Q: What does r2SCAN give for LiCuCl2 [R-3m] (at 9 GPa)?
A: The lattice parameter along the a axis is 3.466 Å, the cell length c is 16.70 Å, the density is 4.054 g/cm³, the average nearest-neighbor distance is 2.431 Å, the shortest bond length from Cl to its first coordination sphere is 2.425 Å and the distance from Cl to its farthest first-shell neighbor is 2.450 Å.

Task: estimate the PBEsol result for AuAg<sub>2</sub>In<sub>3</sub> [Fmm2].
Answer: lattice parameter along the a axis 5.471 Å, b 9.626 Å, cell length c 9.401 Å, density 10.16 g/cm³ and average nearest-neighbor distance 2.821 Å

Task: estimate the PBEsol result for La<sub>2</sub>Se<sub>2</sub>HI [Pmm2] (under biaxial strain of -1% in the (100) plane).
Answer: lattice parameter along the a axis 4.021 Å, b 4.056 Å, cell length c 9.559 Å, density 6.004 g/cm³, average nearest-neighbor distance 2.679 Å and shortest bond length from La to its first coordination sphere 2.249 Å

Q: What does PBE give for Hf4MnAs [P4/mcc]?
A: The lattice parameter along the a axis is 6.373 Å and the cell length c is 5.713 Å.

Task: estimate the PBEsol result for TaNbC2 [P-6].
Answer: lattice parameter along the a axis 5.246 Å, cell length c 6.007 Å, density 10.37 g/cm³, average nearest-neighbor distance 2.155 Å, shortest bond length from C to its first coordination sphere 2.139 Å and distance from C to its farthest first-shell neighbor 2.197 Å

Task: estimate the r2SCAN result for Ta<sub>6</sub>NbC<sub>7</sub> [Immm] (under biaxial strain of -1% in the (001) plane).
Answer: lattice parameter along the a axis 3.122 Å, b 4.425 Å, cell length c 22.23 Å, density 13.65 g/cm³, average nearest-neighbor distance 2.212 Å and shortest bond length from C to its first coordination sphere 2.212 Å

Q: What does r2SCAN give for Hf<sub>2</sub>TaC<sub>3</sub> [C2/m]?
A: The lattice parameter along the a axis is 16.82 Å, the b is 3.231 Å, the cell length c is 5.596 Å, the density is 13.29 g/cm³ and the average nearest-neighbor distance is 2.273 Å.

Task: estimate the PBE result for SnSi<sub>5</sub>C<sub>6</sub> [P3m1].
Answer: lattice parameter along the a axis 3.176 Å, cell length c 15.68 Å, density 4.015 g/cm³, average nearest-neighbor distance 1.907 Å, shortest bond length from C to its first coordination sphere 1.856 Å and distance from C to its farthest first-shell neighbor 2.061 Å